Rhodium replacing zinc in OZn (in its lowest form at each charge) was studied in r2SCAN (remark: not checked against measurements), where its charge-state transition level (+1/0) referenced to the VBM equals 0.60 eV, its pressure derivative of the (+1/0) level position above the valence-band maximum equals -19 meV/GPa and its pressure dependence of the (+1/0) level depth below E<sub>C</sub>, d(E<sub>C</sub> − E<sub>T</sub>)/dP equals 29 meV/GPa.
Within rev-vdW-DF2, an ordered monolayer of the phosphonic acid C12H11O3P (R-PO(OH)2 → RPO3H* + ½ H2, R = biphenyl-4-yl) on bare Rh(111) (remark: this kind of calculation missed its lab check) is found to have a molecular areal density of lowest energy per molecule (candidates 3.22, 4.02 and 4.6) of 4.02 molecules/nm².
Within r2SCAN ΔSCF on r2SCAN+rVV10 geometries, a Cl atom (in Cl3Si; bonded to Si; Cl-Si 2.01 Å; one of 2 alike) of reacted SiCl4 (split into Cl3Si (on O) and Cl (on In)) on clean bixbyite In<sub>2</sub>O<sub>3</sub>(111) surface (coverage 0.56 per nm²) (remark: not checked against measurements; other products may be lower) is found to have a Cl 2p3/2 binding energy shift relative to Cl bonded to Si in gas-phase SiCl<sub>4</sub> of -1.00 eV, a Cl 2p3/2 binding-energy shift excluding final-state relaxation, relative to Cl bound to Si in gaseous SiCl<sub>4</sub> of -0.03 eV and a final-state contribution to the Cl 2p3/2 core-level shift relative to Cl bonded to Si in gas-phase SiCl<sub>4</sub> of -0.97 eV.
Within PBEsol ΔSCF on r2SCAN+rVV10 geometries, a Bi atom (bonded to 3 Cu of the surface) of reacted BiCl3 (split into Bi (on Cu) and 3 × Cl (on Cu)) on adsorbate-free Cu(111) (coverage 1.14 per nm²) (remark: not checked against measurements; other products may be lower) is found to have a work-function-corrected Bi 4f7/2 binding energy shift vs. Bi with 3 bonded Cl neighbours in BiCl<sub>3</sub> vapour (Φ of the adsorbate-free surface added) of -5.24 eV.
Within RPBE on r2SCAN geometries, one impact of a neutral 5 eV Cl atom on reconstructed bare β-Si<sub>3</sub>N<sub>4</sub>(0001) (incident along the normal, aimed at a point 0.1 Å from the highest Si atom, on a line that passes 0.10 Å from Si 0.6 Å below the top and 1.66 Å from N at the top, slab at 0 K) (remark: not checked against measurements; one trajectory, not a mean) is found to have an irreversible energy change: relaxed slab with the Cl and all ejecta at rest, over the untouched slab and the free projectile of -1.12 eV.
an unsupported (100) nanosheet comprising 6 cationic layers of orthorhombic Pbcn-Hf<sub>0.5</sub>Zr<sub>0.5</sub>O<sub>2</sub> (indexed on a 4.9 × 5.7 × 5.2 Å cell, Hf and Zr in alternate planes, with 1 HF taken up on each face per 30 Å² cell) was studied in LDA on r2SCAN+rVV10 geometries (remark: not checked against measurements; the bare film is only metastable), where its E<sub>ads</sub> per HF on the clean slab (negative if exothermic) equals -2.693 eV.
Within RPBE, the oxygen-hydrogen pair (O<sub>Se</sub>–H<sub>i</sub>) in 2H-Se<sub>2</sub>W (space group P6<sub>3</sub>/mmc, No. 194) (2H polytype, at the measured lattice, charge 0, C3v symmetry, local vibrational mode: the 3rd highest of 4) is found to have a harmonic vibrational frequency (72-site supercell, single k-point) of 418 cm-1.
C diffusion along the Σ3 (112)[1-10] symmetric tilt grain boundary in fcc Ir was studied in RPBE (remark: the same calculation in r2SCAN missed its lab check), where its Q = E<sub>f</sub> + E<sub>m</sub> along [1-10] (E<sub>f</sub> = 0 if no defect must form) equals 0.41 eV, its Q = E<sub>f</sub> + E<sub>m</sub> along [11-1] (E<sub>f</sub> = 0 if no defect must form) equals 1.64 eV, its change in diffusion activation energy from bulk to boundary (direction of lowest activation energy) equals -1.08 eV and its activation energy in the easiest direction minus the bulk value, plus the segregation energy equals -2.00 eV.
Within LDA, Ba<sub>4</sub>Ti<sub>3</sub>O<sub>10</sub> in the Ruddlesden-Popper structure ((001) film at +2% biaxial strain, space group Fmm2, the ideal Ruddlesden-Popper cell's axes a ≤ b, single domain at 0 K and fixed strain) (remark: the same calculation in r2SCAN+rVV10 missed its lab check; the cell is polar, so this may be a frozen ferroelectric's response) is found to have a ⟨ε<sub>s</sub>⟩ of 36.3, a total (electronic + ionic) out-of-plane dielectric constant of 28.6, a static dielectric constant along a of 40.1, a static relative permittivity along the b axis of 40.1 and a static k value in the c direction of 28.6.
Within r2SCAN, an In atom (with a share of the trapped electrons; neighbours O at 2.10, 2.15 and 2.17 Å; nearest metal In at 2.78 Å; 1.88 Å from the defect) at an O vacancy holding one H (charge -1; as H on metal; the missing O was bonded to 3 In; nearest metals In at 1.7 Å, In at 1.9 Å, In at 2.2 Å, In at 3.3 Å and In at 3.7 Å) in amorphous indium zinc oxide with an atomic In:Zn ratio of 2:1 (remark: such values missed their lab check, which had only other elements; a learned potential made the glass; it may ionize in a larger cell; metals trap two of the electrons, and in HSE06 such forms are almost never as stable as charge +1) is found to have a ¹¹⁵In nuclear quadrupole coupling constant (C_Q) of -294 MHz and an asymmetry parameter of the nuclear quadrupole interaction of 0.41.
The oxygen-vacancy pair (O<sub>N</sub>–Va<sub>B</sub>) in hexagonal BN (at the measured lattice, charge 0, spin 1, about C2v symmetry, nucleus: N with 3 B at 1.44 to 1.46 Å, 2.37 Å from the atom with the most spin, mean of 2 alike) was studied in r2SCAN on HSE06 geometries (remark: in a test radical the isotropic part was over 25% off the all-electron value), where its isotropic hyperfine parameter A<sub>iso</sub> of ¹⁴N equals 7.78 MHz and its ¹⁴N anisotropic hyperfine constant b (A∥ = a + 2b) equals 1.54 MHz.
An O atom (bonded to 1 In and 2 Ga at 1.84 to 2.07 Å) in amorphous indium gallium oxide with an atomic In:Ga ratio of 2:1 (defect-free, quenched sample 6) was studied in LAK on r2SCAN geometries (remark: such values missed their lab check; a learned potential made the glass), where its C_Q (e²qQ/h) of ¹⁷O equals 3.64 MHz.
Within r2SCAN+rVV10, the reaction SiH2Cl* → SiH2* + Cl* (decomposition of an adsorbed fragment; the group's Cl moves to a surface Si atom that is three or more bonds from its site, and its Si atom bonds to a surface Si atom that is two bonds from its site) at the two atoms of one dimer (Si-SiH2Cl and Si-Cl) on otherwise clean Si0.5Ge0.5(001)-2×1, strained to the lattice of Si (−2.0%) (2.36 nm² cell) (remark: one random arrangement of the alloy; the reference surface relaxed to a lower form) is found to have an E<sub>ZPE</sub>(TS) − E<sub>ZPE</sub>(initial state) of -0.02 eV.
Within RPBE on r2SCAN+rVV10 geometries, one Cd atom on free-standing pristine monolayer 1T-SnS2 (remark: not checked against measurements; a lower state that displaces an atom of the sheet isn't counted) is found to have a through-sheet diffusion barrier from the deepest site of 1.85 eV.
Platinum replacing aluminum in α-Al<sub>2</sub>O<sub>3</sub> (space group R-3c, No. 167) (charge -2, spin 1/2, about C1 symmetry, nucleus: O with 4 Al at 1.86 to 2.01 Å, 2.9 Å from the atom with the most spin) was studied in PBEsol on HSE06 geometries (remark: this charge is never the stable one), where its ¹⁷O Fermi contact term equals -19.9 MHz, its A<sub>dip</sub>(¹⁷O) (A∥ = A<sub>iso</sub> + 2A_dip) equals -3.58 MHz, its ¹⁷O NQCC equals 2.21 MHz and its Voronoi spin population of the atom equals 0.032 electrons.
Within HSE06 on r2SCAN+rVV10 geometries, the AbbA BccB-stacked GaSe-type Ga<sub>2</sub>SSe bilayer, upper layer S-Ga-Ga-Se and lower layer Se-Ga-Ga-S from the bottom (sites lettered from the bottom, anions in capitals) (remark: not checked against measurements) is found to have a valence band maximum with respect to the top-side vacuum level, at 0.14 of the Γ→K distance of -6.137 eV, a share of the VBM partial charge density in layer 1 from the bottom of 50 %, a share of the VBM partial charge density in layer 2 from the bottom of 50 %, an E<sub>CBM</sub> at M w.r.t. the vacuum above the top surface of -3.461 eV, a CBM weight on layer 1 from the bottom of 48 % and a CBM weight on layer 2 from the bottom of 52 %.
An O atom (bonded to 3 Ga; 2.62 Å from the defect) at interstitial H (charge +1; as a hydroxyl; nearest metals Ga at 2.4 Å, Ga at 2.4 Å, Ga at 2.7 Å, In at 3.1 Å and Ga at 3.1 Å) in amorphous oxide with a metal composition of In:Ga:Zn = 1:4:1 was studied in r2SCAN (remark: such values missed their lab check; a learned potential made the glass), where its C_Q (e²qQ/h) of ¹⁷O equals 4.49 MHz and its asymmetry parameter of the nuclear quadrupole interaction equals 0.26.
The reaction Zr* + 4 F* + H2(g) → ZrHF3(g) + HF(g) at the added Zr atom (originally bonded to 6 F) on β-ZrF4(100) with one added ZrF4 unit (1.54 nm² cell) was studied in r2SCAN+rVV10 (remark: this method missed its lab check on which materials etch), where its energy change of the overall reaction per etched atom equals 4.29 eV.
Sc on Mg's site in MgO (space group Fm-3m) (net spin 0 μB at charge +1 and 1 μB at charge 0) was studied in r2SCAN (remark: from an extrapolated curve; such barriers missed their lab check, and real ones can be far lower), where its classical thermal barrier for electron capture from the 1D configuration-coordinate model, starting charge state +1 equals 0.22 eV and its Marcus barrier for electron capture in charge state +1 equals 0.23 eV.
Within r2SCAN, Pd segregated to the coincidence interface between Cu(111) and C-terminated 3C-SiC(-1-1-1) (one solute atom per 0.72 nm², matched at 13:9 surface cells, rotated by 13.9°, SiC strained by -1.4% and -1.4%) (remark: this method missed its lab check; an idealized interface, with no sites tried inside the SiC) is found to have a Rice-Wang embrittlement energy per solute atom, signed negative for embrittlers and positive for cohesion enhancers, solute ending up on the Cu fracture surface of -0.20 eV and a change in ideal work of separation per area, solute remaining on the Cu surface of -0.04 J m-2.
Pt on Si's site next to interstitial F in diamond cubic Si (space group Fd-3m) (net spin 0 μB at charge +1 and 1 μB at charge 0, in a metastable form at charge +1) was studied in HSE06 (remark: from an extrapolated curve; such barriers missed their lab check, and real ones can be far lower), where its classical thermal barrier for electron capture from the 1D configuration-coordinate model, starting charge state +1 equals 0.46 eV and its classical hole capture barrier at charge 0 from the configuration coordinate diagram equals 0.51 eV.
Mn on Ga's site next to interstitial F in wurtzite GaN (space group P63mc) (charge +2, spin 1/2, about Cs symmetry, nucleus: F with 2 Ga at 1.91 Å and 1 N at 2.04 Å, part of the defect, 3.1 Å from the atom with the most spin) was studied in HSE06 (remark: may be spin-contaminated; in a test radical the isotropic part was over 25% off the all-electron value), where its a<sub>iso</sub>(¹⁹F) equals -293 MHz and its ¹⁹F dipolar hyperfine coupling T (A∥ = A<sub>iso</sub> + 2T) equals -106 MHz.
An N atom (in C4H12HfN2; bonded to 2 C and Hf) of the adsorbed product of the step O-H* + O-Hf(NMe2)3* → (O)2Hf(NMe2)2* + HNMe2 (earlier: Hf(NMe2)4 binds at O-H and loses NMe2 as HNMe2) on hydroxylated monoclinic HfO2(001), with 7.6 bridging OH per nm² (coverage 0.95 per nm²) was studied in PBEsol ΔSCF on r2SCAN+rVV10 geometries (remark: not checked against measurements; the product may have lower forms), where its shift of the nitrogen 1s binding energy from that of nitrogen bonded to 2 C and one Hf in tetrakis(dimethylamino)hafnium vapour equals -0.08 eV.
a Ga-site vacancy close to the interface of SiO<sub>2</sub> on the polar GaN faces (0.6 Å into the GaN from interface 1, the Ga face, (0001), of GaN against SiO2, at a site bonded to 3 N + 1 O) was studied in HISS (remark: one site in one model; includes a wider rearrangement of the stack; the same calculation in HSE06 missed its lab check), where its +1/-2 trap level above the GaN valence band edge equals 3.08 eV.
Within ωB97M-V//ωB97X-D3(BJ), gaseous GaCl2(NiPr2) (name: dichloro(diisopropylamido)gallium) (remark: the ion is at best metastable) is found to have a cation relaxation energy (E<sub>relaxed</sub> − E<sub>neutral</sub> geometry) of -0.52 eV.
Within ωB97M-V//r2SCAN+rVV10, CH4 adsorbed on α-quartz SiO2(0001) with 9.7 F per nm² (coverage 0.70 per nm², intact) (remark: not checked against measurements) is found to have an adsorption energy (negative if bound) of -0.13 eV.
Within RPBE//r2SCAN+rVV10, the reaction O-H* + SiH2Cl2 → O-SiH2Cl* + HCl (first ligand exchange) on hydroxylated β-Ga2O3(010), with 5.8 terminal OH and 5.8 bridging OH per nm² (1.37 nm² cell) (remark: not checked against measurements) is found to have an energy of reaction ΔE<sub>r</sub> at the most favourable site studied (reactants and products both separated) of 0.18 eV.
The fluorine-vacancy pair (F<sub>O</sub>–Va<sub>Zr</sub>) in zircon-type O<sub>4</sub>SiZr (charge 0, spin 1/2, about C1 symmetry, nucleus: F with 1 Si at 1.62 Å and 1 Zr at 2.48 Å, part of the defect, 3.17 Å from the atom with the most spin) was studied in HSE06 (remark: this charge is never the stable one; in a test radical the isotropic part was over 25% off the all-electron value), where its a<sub>iso</sub>(¹⁹F) equals -0.40 MHz and its ¹⁹F dipolar hyperfine coupling T (A∥ = A<sub>iso</sub> + 2T) equals 2.77 MHz.
atomic H adsorbed on Al/Rh-terminated RhAl(110) precovered with 7.9 CH3 per nm² (1.01 nm² cell) was studied in rev-vdW-DF2, where its sum of net atomic Bader charges over the adsorbate equals -0.36 e, its ΔWF on adsorption equals -0.15 eV and its highest harmonic vibrational frequency of the adsorbate equals 1226 cm-1.
Within r2SCAN, Al<sub>3</sub>Ni (space group Pnma, No. 62) (cementite-type structure, axes c < a < b, in tension along [001], other stresses relaxed) is found to have a transverse strain ε_[100] under an applied tensile strain of 13.8% of -3.5 %, a transverse strain ε_[100] under an applied tensile strain of 15% of -3.9 %, a transverse strain ε_[100] under an applied tensile strain of 16.2% of -4.4 % and a transverse strain ε_[100] under an applied tensile strain of 17.5% of -4.8 %.
the reactant complex of the gas-phase reaction HfCl4 + Si(OH)3(Si(OH)3) → Hf(Si(OH)3)Cl3 + SiCl(OH)3 (singlet; second reactant: a molecular model of an oxygen vacancy, which is an Si-Si bond; surface modeled: silica) was studied in r2SCAN-D4//ωB97X-D3(BJ) (remark: not checked against measurements), where its H<sub>rel</sub> (298 K, separated reactants as zero) equals -125.2 kJ mol⁻¹.
Within RPBE + harmonic transition-state theory on rescaled r2SCAN geometries and vibrations, an extra O atom in amorphous Hf41Si11N48 (mean over cells, no tunneling) (remark: not checked against measurements; an unconverged hop may be higher; the glass itself settled at a saddle, which makes this unsure; a most stable site has a host atom moved to another place, and a lower one may have been missed; for H in metallic glasses such barriers are mostly above the measured ones; a learned potential made the glass; may be off by several orders of magnitude) is found to have a diffusion coefficient at 25 °C as log₁₀(D/(m²/s)) of -48.2, a diffusion coefficient at 100 °C as log₁₀(D/(m²/s)) of -39.8 and a diffusion coefficient at 400 °C as log₁₀(D/(m²/s)) of -24.9.